First-principles data

Si1 W1 (P2$_{1}$3, no. 198) was studied in r2SCAN, where its reflectance (450 nm) equals 43 %, its reflectance (550 nm) equals 36 %, its reflectance (633 nm) equals 38 % and its reflectance (650 nm) equals 39 %.
Within r2SCAN, Ag1 Cu5 Y6 (Cmmm, no. 65) is found to have a reflectance (450 nm) of 34 %, a reflectance (550 nm) of 38 %, a reflectance (633 nm) of 49 % and a reflectance (650 nm) of 54 %.
Within r2SCAN, Ca1 In5 Pd6 (Cmmm, no. 65) is found to have a reflectance (450 nm) of 44 %, a reflectance (550 nm) of 47 %, a reflectance (633 nm) of 51 % and a reflectance (650 nm) of 52 %.
Hf3NiAl2C (Fd-3m) was studied in r2SCAN, where its reflectance (450 nm) equals 50 %, its reflectance (550 nm) equals 51 %, its reflectance (633 nm) equals 54 % and its reflectance (650 nm) equals 56 %.